Simulation summary

amorphous InGaZnO4, O atom (neighbours Zn at 2.02 Å (which has 3 O), Zn at 2.03 Å (4 O), In at 2.16 Å (6 O), In at 2.17 Å (6 O); 2.52 Å from the defect) at an O vacancy (charge 0; the missing O was bonded to 1 Ga and 2 Zn; nearest metals Ga at 1.5 Å, Zn at 1.5 Å, Zn at 2.2 Å, Ga at 3.2 Å and Ga at 3.6 Å); r2SCAN ΔSCF (remark: not checked against measurements; a learned potential made the glass); O 1s BE shift vs. mean O BE of the defect-free film: -0.47 eV
amorphous SiO2 with 4.1 OH groups/nm², O atom (in C3H9O3Si; bonded to C and Si; one of 2 alike) of the adsorbed product of the step O-H* + SiPh(OMe)3 → O-Si(OMe)3* + C6H6, coverage 0.69 per nm²; PBEsol ΔSCF on r2SCAN+rVV10 geometries (remark: not checked against measurements; one small patch, and a learned potential made the glass; the surface is metastable, as it has a lower form; the product may have lower forms); core-level O 1s binding-energy shift (relative to O bonded to C and Si in gaseous SiPh(OMe)3): 0.32 eV
β-Ga2O3 (C2/m), P on O's site, charge +1, on the O site with 3 Ga at 1.84 to 1.94 Å, atom: O with 1 P at 1.74 Å and 2 Ga at 2.00 Å, 1.7 Å from the defect; PBEsol ΔSCF on r2SCAN geometries (remark: such values missed their lab check); O 1s BE shift referenced to the same crystallographic site in the pristine host: 2.12 eV; O 1s XPS chemical shift vs. the mean of all oxygen sites in the defect-free crystal: 2.23 eV
clean Cu(111) surface, O atom (in CO; bonded to C) of reacted Cr(CO)6 (split into C5CrO5 (on Cu) and CO (on Cu)), coverage 1.14 per nm²; PBEsol ΔSCF on r2SCAN+rVV10 geometries (remark: not checked against measurements; other products may be lower); O 1s core-electron binding energy shift (ΔCEBE) relative to O bound to C in an isolated Cr(CO)6 molecule once the adsorbate-free substrate's work function is added: -2.28 eV
aminated (001)-oriented monoclinic HfO2 with surface densities of 3.8 nm⁻² for bridging NH2 and 3.8 nm⁻² for bridging OH, O atom (in C2H3O2; bonded to C, and to 2 Hf of the surface) of reacted acetic acid (split into C2H3O2 (on Hf) and H (on N)), coverage 0.95 per nm²; HSE06 ΔSCF on r2SCAN+rVV10 geometries (remark: not checked against measurements; the surface is metastable, as it has a lower form; other products may be lower); O 1s core-level shift with respect to C-bound O in gaseous AcOH: -1.78 eV
a-InGaZnO (In:Ga:Zn = 1:3:2), O atom (neighbours Ga at 1.83 Å (which has 4 O), Ga at 1.84 Å (4 O)), defect-free, quenched sample 3; HSE06 ΔSCF on r2SCAN geometries (remark: not checked against measurements; a learned potential made the glass); O 1s BE shift vs. mean O BE of the defect-free film: -0.36 eV
wurtzite zinc(II) oxide, Hg_Zn center, charge 0, atom: O with 3 Zn at 1.96 Å and 1 Hg at 2.24 Å, 2.2 Å from the defect; PBEsol ΔSCF on r2SCAN geometries (remark: such values missed their lab check); ΔBE(O 1s) vs. defect-free bulk: -0.26 eV
amorphous Al2O3 on amorphous InGaZn4O7, O atom (bonded to 3 Al at 1.76 to 1.84 Å; 2.2 Å from the defect's centre; 3.6 Å into the amorphous Al2O3 from the interface) at an O vacancy (charge 0; 5.1 Å into the amorphous Al2O3 from the interface) in a stack; r2SCAN ΔSCF on HSE06 geometries (remark: atoms' shifts narrowly missed their lab check; one small model of the interface; includes this model's interface dipole); oxygen 1s binding energy minus its average over the interior of the amorphous InGaZn4O7 lacking the defect: 0.77 eV